Simulation summary

La2MgRh4Sb3 in #115 by r2SCAN → interband ε2 (3 eV) 10, interband ε2 (5 eV) 6.5
Pt5Y3 in #65 by r2SCAN → states at the Fermi level 0.31 per eV per atom
Cs2Nd2PaS6 in #12 by r2SCAN+rVV10 → hole mass (along a) 17 m_e, hole mass (along b) 24 m_e
AsLa3Te2 in #12 by r2SCAN+rVV10 → bulk modulus 63 GPa
Ca2CeN4Zr in #10 by r2SCAN → hole mass (at 2° from a) 0.41 m_e, hole mass (along b) 0.75 m_e, hole mass (at 2° from the normal to the ab plane) 1.7 m_e
AsHgLi in #70 by r2SCAN + spin-orbit coupling → valence spin splitting 0.00 meV, valence spin splitting coefficient α 0.00 eV Å, conduction spin splitting 0.00 meV, conduction spin splitting coefficient α 0.00 eV Å
RbCuScS3 in Cmcm by r2SCAN → states at the Fermi level 0.50 per eV per atom
BiCoO8P2 in #164 by r2SCAN+U → mean Bader basin volume (Bi) 16.9 Å³, mean Bader basin volume (Co) 7.5 Å³, mean Bader basin volume (P) 2.7 Å³, mean Bader basin volume (O) 14.6 Å³
ScMgAu in P-62m by r2SCAN → bulk modulus 86 GPa
In3Na4NpS8 in #166 by HSE06 → computed band gap 1.1 eV
VO2F in Pnma by r2SCAN+rVV10 → electron density of states mass 5.2 m_e, effective density of conduction states at 300 K 3e+20 per cm³, distance to the next conduction band 0.00 eV, hole mass 2.6 m_e, hole density of states mass 6.5 m_e, effective density of valence states at 300 K 4.2e+20 per cm³
SSe4Zn5 in #156 by r2SCAN → elastic constant (C11) 110 GPa, elastic constant (C12) 50.4 GPa, elastic constant (C13) 38.1 GPa, elastic constant (C33) 131 GPa, elastic constant (C44) 25.4 GPa, elastic constant (C14) -0.3 GPa
Ba2Pt6GaAs in R-3m by r2SCAN → elastic constant (C11) 174 GPa, elastic constant (C12) 91.4 GPa, elastic constant (C13) 88.2 GPa, elastic constant (C33) 145 GPa, elastic constant (C44) 19.4 GPa, elastic constant (C14) -10.2 GPa
Ba2LaNbO6 in #201 by r2SCAN → electron density of states mass 1.6 m_e, effective density of conduction states at 300 K 4.9e+19 per cm³, distance to the next conduction band 0.00 eV, hole mass 4.1 m_e, hole density of states mass 9.9 m_e, effective density of valence states at 300 K 7.8e+20 per cm³
VCrP2 in P-3m1 by r2SCAN → volume 14 Å³ per atom
Al5CaPtRh in #44 by r2SCAN → states at the Fermi level per eV per atom of its element (Ca 3d) 0.30, states at the Fermi level per eV per atom of its element (Rh 4d) 0.43, states at the Fermi level per eV per atom of its element (Pt 5d) 0.21, states at the Fermi level per eV per atom of its element (Al 3p) 0.37